With LDA, we obtain for Ge4S2TeSe (Pm) ((1+1) SL) (remark: doubtful: it includes the strain energy of another functional's geometry) a formation energy per atom of -0.3 eV atom⁻¹.

With PET-MAD-S 1.6 (machine-learned potential), we obtain for cesium palladium platinum carbide (Cs4PdPtC4) (P-3m1) ((1+1) SL) a formation energy per atom of -0.2 eV atom⁻¹.

With r2SCAN, we obtain for the Ru-Cu compound Ru2Cu (P-3m1) (remark: doubtful: it includes the strain energy of another functional's geometry) a formation energy per atom of 0.2 eV atom⁻¹.

Calculations on manganese platinum selenide (MnPtSe2) (Pmma) with PBE (remark: doubtful: it includes the strain energy of another functional's geometry) yield a formation energy per atom of -0.1 eV atom⁻¹.

With MACE-MPA-0 (machine-learned potential), we obtain for the Ru-Co-Ni compound RuCoNi (P3m1) a formation energy per atom of 0.2 eV atom⁻¹.

Calculations on PdTeSe (P3m1) with LDA (remark: doubtful: it includes the strain energy of another functional's geometry) yield a formation energy per atom of -0.4 eV atom⁻¹.

Calculations on iron manganese cobalt boride (Fe2MnCoB4) (Pm) ((2+2) SL) with PBE yield a formation energy per atom of -0.4 eV atom⁻¹.

With PET-OMat-S (machine-learned potential), we obtain for molybdenum chromium aluminum carbide (MoCrAlC) (P63mc) a formation energy per atom of -0.2 eV atom⁻¹.

Calculations on the Ni-Sn-Bi compound Ni2SnBi (P-6m2) ((3+3) SL) with LAK (remark: doubtful: it includes the strain energy of another functional's geometry) yield a formation energy per atom of 0.1 eV atom⁻¹.

Calculations on indium aluminum gallium antimonide (In4AlGaSb6) (P3m1) ((1+1) SL) with PBE yield a formation energy per atom of -0.1 eV atom⁻¹.

With PBEsol, we obtain for NbTaLiNaO6 (R3) ((1+1) SL) (remark: doubtful: it includes the strain energy of another functional's geometry) a formation energy per atom of -2.6 eV atom⁻¹.

Calculations on ordered NbAs0.5P0.5 (Pmn21) ((2+2) SL) with PBEsol yield a formation energy per atom of -0.9 eV atom⁻¹.

With r2SCAN, we obtain for the Zr-Mo compound Zr2Mo (Fmmm) (remark: doubtful: it includes the strain energy of another functional's geometry) a formation energy per atom of 0.1 eV atom⁻¹.

With PBE, we obtain for sodium gallium aluminum oxide (Na2GaAlO4) (P-3m1) a formation energy per atom of -1.9 eV atom⁻¹.

Calculations on Sn2WZrSe4S4 (P2) ((2+2) SL) with PBEsol (remark: doubtful: it includes the strain energy of another functional's geometry) yield a formation energy per atom of -0.6 eV atom⁻¹.

Calculations on Zn2HgCdS2Se2 (P3m1) ((1+1) SL) with r2SCAN yield a formation energy per atom of -0.7 eV atom⁻¹.